First-principles data

crystal & system & method & remark & result \\
\hline
gas-phase silylation Ru(Me-amd)2(CO)2 + Si2H6 → Ru(Me-amd)(SiH3)(CO)2 + SiH3N(C(CH3)(NCH3))(CH3) & Me-amd: N,N'-dimethylacetamidinate & ωB97M-V//ωB97X-D3(BJ) (ωB97X-V for some structures) & not checked against measurements & reaction enthalpy ΔH_r (298 K) -47.9 kJ/mol; ΔG_r at 1 bar and 100 °C -56.3 kJ/mol; ΔG_r at 1 bar and 200 °C -59.1 kJ/mol; ΔG_r at 1 bar and 300 °C -62.0 kJ/mol; ΔG_r at 1 bar and 400 °C -64.9 kJ/mol \\
the gas-phase reaction SiMe(NMe2)3 + H2O → Si(NMe2)3(OH) + CH4 & - & CCSD(T)//PBE0-D3(BJ) & - & ΔrH(298 K) -116.7 kJ/mol \\
gas-phase reaction VO(OiPr)3 → V(O)H(OiPr)2 + Me2CO & - & r2SCAN-D4//PBE0-D3(BJ) & not checked against measurements & ΔrH(298 K) 189.3 kJ/mol \\
gas-phase reaction PtCl2(CO)2 → PtCl2(CO) + CO & - & PBE0-D3(BJ) & not checked against measurements & heat of reaction, ΔH, at 298 K 181.2 kJ/mol; entropy of reaction at 298 K and 1 bar 159 J/(mol K) \\